formula & symmetry & method & remark & harmonic mean of the directional hole effective masses [m_e] \\
\hline
BiCs3Te3 & R3m & TASK & - & 1.609 \\
AgBSe2 & I-42d & DFT (PBEsol) & doubtful & 0.327 \\
As4CdSi2Zn & I-4 & HSE06 hybrid DFT & - & 0.220 \\
Cd5SSe4 & Cm & GLLB-SC & - & 0.279 \\
AgO7SSeTa & Ama2 & rev-vdW-DF2 & doubtful & 4.063 \\
Br5IMg2Mn & Cm & rVV10 & doubtful & 1.038 \\
AsLi2S4Tl & I-42m & TM & doubtful & 0.742 \\
Al3InP3Sb & R3m & DFT-LDA & - & 0.255 \\